With r2SCAN+rVV10, we obtain for rhombohedral Br₆GePt in R3̄ a formation enthalpy of -0.39 eV per atom.
With DFT (r2SCAN), we obtain for trigonal BeGe₂Li₅Zn in P3m1 a formation enthalpy of -0.30 eV per atom.
Calculations on cubic BaCrLaO₆Tc in F4̄3m with DFT (r2SCAN) yield a formation enthalpy of -2.74 eV per atom.
With r2SCAN+U+rVV10, we obtain for triclinic FeMnO₃ in P1̄ a formation enthalpy of -1.85 eV per atom.
With PBE0, we obtain for CaIrO3-type GeMgO₃ a formation enthalpy of -2.08 eV per atom. When GeMgO3 (phase not stated) is measured, the formation enthalpy is -1208.3 kJ/mol (298 K).
Calculations on monoclinic double perovskite CoO₆Sr₂W with r2SCANh yield a formation enthalpy of -2.67 eV per atom.
With r2SCAN+rVV10, we obtain for cubic Cl₆CuInK₂ in Fm3̄m a formation enthalpy of -1.63 eV per atom.
With DFT (PBE), we obtain for SmTiO3Cl in C2/m a formation enthalpy of -3.07 eV per atom.